Task: estimate the PET-OMat-S (machine-learned potential) result for CdZn₂S₂Te in #156.
Answer: volume per atom 25.3 Å3/atom

Task: estimate the hybrid DFT (HSE06) result for Hg₂Zn₂Se₃Te in #5.
Answer: theoretical density 6.772 g/cm3, mean NN distance 2.548 Å, lattice parameter a 13.39 Å, lattice parameter b 6.051 Å, unit-cell parameter c 6.061 Å and angle between the a and c axes of the conventional cell 116.4 degrees

Task: estimate the SG4 result for intermetallic La₂AgSn₃ in #8.
Answer: D(E) averaged from about 0.2 eV below to about 0.2 eV above EF 0.568 states/eV per atom

Q: What does DFT (PBEsol) give for intermetallic HfTiZnIn in #99 (ε_biax = -1.2% in the (001) plane)?
A: The lowest zone-center optical phonon frequency (negative if imaginary) is 91.94 cm^-1.

Q: What does r²SCAN+rVV10 give for NiZn8 in I4/mmm?
A: The D(E) averaged from about 0.2 eV below to about 0.2 eV above EF is 0.237 states/eV per atom.

Task: estimate the r²SCAN+SOC result for AuCu4 in I4/mmm.
Answer: D(E) averaged from about 0.2 eV below to about 0.2 eV above EF 0.300 states/eV per atom

Q: What does vdW-DF-cx give for SnGe2Si5 in P3m1?
A: The enthalpy of formation is 0.09 eV per atom.

Task: estimate the hybrid DFT (HSE06) result for RhSn2 in I4/mcm (+2% biaxial strain in the (110) plane).
Answer: lowest zone-center optical phonon frequency (negative if imaginary) 88.54 cm^-1